Computed values

transition-state theory on ωB97M-V//r2SCAN+rVV10 predicts that the reaction Hf(NMe2)4 → HfC8H24N4(H)* (in which the surface's O-H bond parts, with what it took from the surface in brackets; Hf(NMe2)4 = tetrakis(dimethylamido)hafnium) at a full inhibitor layer of pinacolborane (bound by HBpin + H* → BC6H12O2* + H2; 3.3 per nm²) on amorphous HfO2 with 6.7×10¹⁴ OH/cm² (A = 1.19 nm², P = 10 Pa) (remark: not checked against measurements; a higher saddle may lie on the way; one patch of a glass that a learned potential made; with estimated vibrations) has an Arrhenius activation energy for reaction from the adsorbed state (250 °C) of 2.81 eV, a log10 of the first-order rate constant for reaction of the adsorbed species, in s⁻¹, at 250 °C of -17.2, a log10 of the backward rate constant (s⁻¹) at 250 °C of 5.9 and a log10 of the one-way (forward) rate per site in s⁻¹ at 250 °C, with no reverse reaction of -25.9.
transition-state theory on optB88-vdW//r2SCAN+rVV10 predicts that the reaction Ru(tmm)(CO)3 → Ru(tmm)(CO)2* + CO* (Ru(tmm)(CO)3 = tricarbonyl(trimethylenemethane)ruthenium) at a full inhibitor layer of aniline (bound by aniline → C6H6N* + ½ H2; 3.5 per nm²) on 0.50 ML O/W(110) in the (2×1) phase (3-fold hollow sites) (A = 1.70 nm², P = 10 Pa) (remark: not checked against measurements; from a constrained structure, not a true saddle; with estimated vibrations) has an Arrhenius activation energy for reaction from the adsorbed state (250 °C) of 3.77 eV, a log10 of the first-order rate constant for reaction of the adsorbed species, in s⁻¹, at 250 °C of -25.3 and a log10 of the reactive sticking probability at 250 °C of -38.7.
transition-state theory on HSE06-D3(BJ)//r2SCAN+rVV10 predicts that the reaction Mo(PhEt)2 → Mo(PhEt)* + PhEt (Mo(PhEt)2 = bis(ethylbenzene)molybdenum) on SiO2(101) in the α-cristobalite phase functionalized with Si-H groups at 4.9 nm⁻² (A = 1.63 nm², P = 10 Pa) (remark: r2SCAN+rVV10 missed its lab check on sticking probabilities; a lower path may exist; from a constrained structure, not a true saddle; with estimated vibrations) has an Arrhenius activation energy for reaction from the adsorbed state (250 °C) of 2.52 eV, a log10 of the first-order rate constant for reaction of the adsorbed species, in s⁻¹, at 250 °C of -10.4 and a log10 of the reactive sticking probability at 250 °C of -22.2.
transition-state theory on optB88-vdW//r2SCAN+rVV10 predicts that the reaction RuO4 → RuO3* + O* at a full inhibitor layer of 1-octanethiol (bound by OctSH → C8H17S* + ½ H2; 6.1 per nm²) on bare Cu(111) (1.48 nm² cell, gas at 10 Pa) (remark: not checked against measurements; from a constrained structure, not a true saddle; the top may be a constrained point on the way into the layer; with estimated vibrations) has an Arrhenius activation energy for reaction from the adsorbed state (250 °C) of 2.33 eV, a log10 of the first-order rate constant for reaction of the adsorbed species, in s⁻¹, at 250 °C of -10.4, a log10 of the backward rate constant (s⁻¹) at 250 °C of -5.0 and a log10 of the reactive sticking probability at 250 °C of -19.3.
transition-state theory on optB88-vdW//r2SCAN+rVV10 predicts that the reaction C3H7Cl2Si* + H2 → C3H8Cl2Si + H* at a full inhibitor layer of trichloro(propyl)silane (bound by Si(nPr)Cl3 → SiC3H7Cl2* + Cl*; 1.7 per nm²) on bare TiN(100) slab (A = 1.78 nm², P = 10 Pa) (remark: r2SCAN+rVV10 missed its lab check on layers' densities and losses) has an Arrhenius activation energy for reaction from the adsorbed state (250 °C) of 1.26 eV, a log10 of the first-order rate constant for reaction of the adsorbed species, in s⁻¹, at 250 °C of 0.1, a log10 of the backward rate constant (s⁻¹) at 250 °C of 8.5, an Ea for desorption of the gaseous product (Arrhenius, 250 °C) of 1.46 eV, a lg(k_des/s⁻¹) for gaseous product desorption, T = 250 °C of 3.6 and a log10 of the reactive sticking probability at 250 °C of -17.7.
transition-state theory on optB88-vdW//r2SCAN+rVV10 predicts that the reaction C3H8N* + H2O → NMe3 + OH* at a full inhibitor layer of trimethylamine (bound by NMe3 → C3H8N* + ½ H2; 3.2 per nm²) on clean (0001) surface of ruthenium (A = 1.57 nm², P = 10 Pa) (remark: r2SCAN+rVV10 missed its lab check on layers' densities and losses; includes a rearrangement of the surface) has an Arrhenius activation energy for reaction from the adsorbed state (250 °C) of 0.86 eV and a log10 of the first-order rate constant for reaction of the adsorbed species, in s⁻¹, at 250 °C of 3.5.